DFT results

At the HSE level, the (11-20) surface of CdS [R3m] (4.1 Å film) shows a surface energy σ of 0.32 J m-2.
At the GGA-PBEsol level, Hf6Nb6Sn3Si [R-3] shows a density of states within about 0.4 eV of the Fermi energy of 0.977 states/eV per atom and a mixing enthalpy with respect to R-3 Hf3Nb3Si2 and R-3 Hf3Nb3Sn2 of -6.220 meV per atom.
At the r²SCAN level, a neutral missing molybdenum atom (next to 6 Mo and 2 V) in VMo8 [I4/mmm, #139] (27-atom cell) shows a mean radial shift ⟨Δr⟩ of the defect's first neighbours (negative if inward) of -0.015 Å and a largest displacement of a host atom of 0.030 Å.
According to PET-OMAD-S (machine-learned potential), a TiTaSn(001) slab [I4/mmm, #139] (7.3 Å film) has a surface energy σ of 0.84 J m-2.